formula; space group; case; functional; result
Ge5 O14 Tl8; R-3c, No. 167; N_O center; the study of a defect in DD-RSH-CAM (with r²SCAN's lattice and size correction); "defect's donor level by DD-RSH-CAM, below the conduction-band bottom 3.62 eV; defect's acceptor level by DD-RSH-CAM, above the valence-band top 1.65 eV; defect's deepest level by DD-RSH-CAM, from the nearer band edge 1.65 eV"
Cu2ZnSiSe4 (copper zinc silicon selenide); Pmn21, No. 31; H_i center; the study of a defect in DD-RSH-CAM (with r²SCAN's lattice and size correction); "defect's donor level by DD-RSH-CAM, below the conduction-band bottom 1.24 eV; defect's acceptor level by DD-RSH-CAM, above the valence-band top 1.14 eV; defect's deepest level by DD-RSH-CAM, from the nearer band edge 1.14 eV; formation energy of interstitial H⁺ at the valence-band top, from H2 gas, by DD-RSH-CAM 0.96 eV"